{"compound": "the gas-phase reaction WOF2 → WOF + F", "method": "r²SCAN+rVV10//PBE0-D3(BJ)", "reaction enthalpy at 298 K [kJ/mol]": 591.1}
{"compound": "gas-phase reaction Al(OMe)3 → AlH(OMe)2 + HCHO", "method": "PBE0-D3(BJ)", "remark": "not checked against measurements", "reaction enthalpy at 298 K [kJ/mol]": 214.5, "entropy of reaction, ΔS_rxn (T = 298 K, P = 1 bar) [J/(mol K)]": 161}
{"compound": "gas-phase reaction Sr(OMe)2 → SrH(OMe) + HCHO", "method": "ωB97M-V//PBE0-D3(BJ)", "remark": "not checked against measurements", "reaction enthalpy at 298 K [kJ/mol]": 240.0, "reaction Gibbs free energy at 298 K and 1 bar [kJ/mol]": 197, "reaction Gibbs free energy at 500 K and 1 bar [kJ/mol]": 166, "reaction Gibbs free energy at 700 K and 1 bar [kJ/mol]": 134}
{"compound": "gas-phase reaction HfCp2Cl2 + Si(OH)3(Si(OH)3) → Hf(Si(OH)3)Cp2Cl + SiCl(OH)3", "system": "second reactant: a molecular model of an oxygen vacancy, which is an Si-Si bond; surface modeled: silica", "method": "r²SCAN-D4//ωB97X-D3(BJ)", "remark": "not checked against measurements", "enthalpy of reaction at 298 K [kJ/mol]": 45.1}
{"compound": "gas-phase reaction ZrCl3(NiPr2) → ZrCl3(NHiPr) + propene", "method": "ωB97M(2)//PBE0-D3(BJ)", "remark": "not checked against measurements", "reaction enthalpy at 298 K [kJ/mol]": 86.3}
{"compound": "gas-phase reaction Se(SiMe3)2 + NH3 → Se(SiMe3)(NH2) + SiHMe3", "method": "ωB97M-V//PBE0-D3(BJ)", "remark": "not checked against measurements", "reaction enthalpy at 298 K [kJ/mol]": 167.7, "reaction Gibbs free energy at 298 K and 1 bar [kJ/mol]": 159, "reaction Gibbs free energy at 500 K and 1 bar [kJ/mol]": 152, "reaction Gibbs free energy at 700 K and 1 bar [kJ/mol]": 145}
{"compound": "gas-phase reaction SiI3OCH3 → SiHI3 + HCHO", "method": "CCSD(T)//PBE0-D3(BJ)", "remark": "not checked against measurements", "reaction enthalpy at 298 K [kJ/mol]": 192.2}
{"compound": "gas-phase reaction MoEt6 + H2O → MoEt5(OH) + C2H6", "method": "ωB97M-V//PBE0-D3(BJ)", "remark": "not checked against measurements", "reaction enthalpy at 298 K [kJ/mol]": -133.8, "reaction Gibbs free energy at 298 K and 1 bar [kJ/mol]": -133, "reaction Gibbs free energy at 500 K and 1 bar [kJ/mol]": -135, "reaction Gibbs free energy at 700 K and 1 bar [kJ/mol]": -136}
{"compound": "the gas-phase reaction Mo(cyclo[CH2CHCHCHCHCHCH])(CO)2 + SiF(OH)(OSiH3)2 → MoH(cyclo[CH2CHCHCHCHCHCH])(OSiF(OSiH3)2)(CO)2", "system": "second reactant: a molecular model of a silanol beside a fluoride; surface modeled: silica", "method": "ωB97M-V//ωB97X-D3(BJ)", "remark": "not checked against measurements; a species has a lower, rearranged form", "enthalpy of reaction at 298 K [kJ/mol]": -98.7, "ΔG_rxn (100 °C, 1 bar) [kJ/mol]": -16.8, "ΔG_rxn (200 °C, 1 bar) [kJ/mol]": 5.8, "ΔG_rxn (300 °C, 1 bar) [kJ/mol]": 28.3, "ΔG_rxn (400 °C, 1 bar) [kJ/mol]": 50.8}
{"compound": "gas-phase reaction NbEt5 → NbHEt4 + C2H4", "method": "ωB97M(2)//PBE0-D3(BJ)", "remark": "not checked against measurements", "reaction enthalpy at 298 K [kJ/mol]": 103.5}
{"compound": "gas-phase reaction ZnMe(NHtBu) → ZnMe(NH2) + Me2C=CH2", "method": "r²SCAN-D4//PBE0-D3(BJ)", "remark": "not checked against measurements", "reaction enthalpy at 298 K [kJ/mol]": 61.7}
{"compound": "the gas-phase reaction BH2F → BHF + H", "method": "RPBE//PBE0-D3(BJ)", "remark": "not checked against measurements", "reaction enthalpy at 298 K [kJ/mol]": 407.8}
{"compound": "gas-phase addition Ta((CH3)3CN)(N(CH3)2)3 + HI → Ta((CH3)3CNH)(N(CH3)2)3I", "method": "PW6B95-D3(BJ)//ωB97X-D3(BJ)", "remark": "not checked against measurements", "enthalpy of reaction at 298 K [kJ/mol]": -143.9}
{"compound": "gas-phase reaction Ir(cod)Cp → Ir(cyclo[CH2CH2CHCHCH2CHCHCH])Cp + H", "system": "cod: 1,5-cyclooctadiene", "method": "RPBE//PBE0-D3(BJ)", "remark": "not checked against measurements", "reaction enthalpy at 298 K [kJ/mol]": 348.3}
{"compound": "the gas-phase reaction Si(NEtMe)(OMe)3 → Si(NHMe)(OMe)3 + C2H4", "method": "CCSD(T)//PBE0-D3(BJ)", "remark": "not checked against measurements", "reaction enthalpy at 298 K [kJ/mol]": 75.4}
{"compound": "gas-phase reaction Nb((CH3)3CN)(N(CH3)2)3 → NbH((CH3)3CN)(N(CH3)2)2 + CH3NCH2", "method": "r²SCAN+rVV10//PBE0-D3(BJ)", "remark": "not checked against measurements", "reaction enthalpy at 298 K [kJ/mol]": 187.0}